Computed values

## HfTi₂C (space group P6₃/mmc, No. 194), on the lattice of Ti2AlC
DFT-r2SCAN results
calculated band gap: 0.00 eV

## Pt₂TaMg (space group P4/mmm, No. 123)
DFT-r2SCAN results
elastic Debye temperature: 323.7 K

## Ba4SiGeS4Se4 (space group Pm)
optPBE-vdW results
calculated band gap: 2.17 eV

## ordered Nb₂CSe₀.₅S₀.₅Te (space group Cm, No. 8), +1.5% biaxial strain in the (100) plane
r2SCAN+D3(BJ) results
density of states within about 0.2 eV of the Fermi level: 0.180 states/eV per atom
energy relative to the unstrained cell: 6.967 meV/atom
mean in-plane stress, positive in tension: 4.103 GPa

## NbRb₃SeTe₃ (space group R3m, No. 160), -2.4% biaxial strain in the (0001) plane
DFT-HSE06 results
calculated band gap: 1.86 eV

## MoHg₃N₄ (space group Pmn2₁, No. 31)
PET-OMat-S (machine-learned potential) results
shear modulus (Hill average): 22.60 GPa
Young's modulus (Hill average): 62.82 GPa
Poisson's ratio (Hill average): 0.390
longitudinal speed of sound in a polycrystal: 3.630 km/s
transverse speed of sound in a polycrystal: 1.544 km/s
elastic Debye temperature: 204.1 K

## MnPt₂Fe (space group C2/m, No. 12)
MACE-MPA-0 (machine-learned potential) results
highest zone-centre vibration of the computed cell: 236.6 cm⁻¹

## RuCo₂Si₂ (space group I4/mmm, No. 139)
mBEEF results
formation energy: -0.07 eV per atom

## CuIrHfSc (space group F4̄3m, No. 216)
DFT (LDA) results
calculated band gap: 0.00 eV

## ordered In₀.₈Al₀.₂As₀.₆Sb₀.₄ (space group R3m, No. 160), +1.5% biaxial strain in the (0001) plane
DFT-HSE06 results
volume: 30.5 Å³ per atom

## Sn₂GaAgBa (space group I4mm, No. 107)
DFT-PBEsol results
volume: 25.7 Å³ per atom

## BiLaRb₂Te₄ (space group P2/m, No. 10)
HISS results
calculated smallest direct gap: 2.394 eV

## beta-magnesium arsenide (space group P3̄m1, No. 164)
DFT-PBEsol results
lattice constant a: 4.262 Å
lattice constant c: 6.687 Å
density: 3.516 g/cm³
mean distance to the nearest neighbour: 2.666 Å
lab value: a = 4.26, c = 6.738 Å (hexagonal high-temperature modification); Mg3As2 (Mn2O3 type, Ia-3): density = 3.138 g/cm³ (X-ray)

## Al₂CuAgTe₄ (space group I4̄, No. 82), +1% biaxial strain in the (100) plane
DFT-PBEsol results
remark: doubtful
mean electronic relative permittivity: 9.807
long-wavelength refractive index (mean over directions): 3.132

## AlFeBiLaO₆ (space group R3, No. 146)
DFT-PBEsol results
remark: not the ground state; doubtful
hole mass (harmonic mean over directions): 2.494 m_e

## SnGeSTe (space group Pm)
optB86b-vdW results
calculated band gap: 0.00 eV